DFT results

heavily Bi-doped Si3Ge (P-4m2) with 1.56% substitution on the Ge sublattice (1.9×10²⁰ cm⁻³), atomically ordered alloy, neutral dopants on a regular lattice, r2SCAN cell of the dopant-free crystal, SOC off | LAK on r²SCAN geometries (remark: not checked against measurements) | energy of the conduction valley at 0.33 of the way from Γ to Z relative to the band edge (undoped host) 0.156 eV | change on doping in the energy of the conduction valley at 0.33 of the way from Γ to Z relative to the band edge 0.034 eV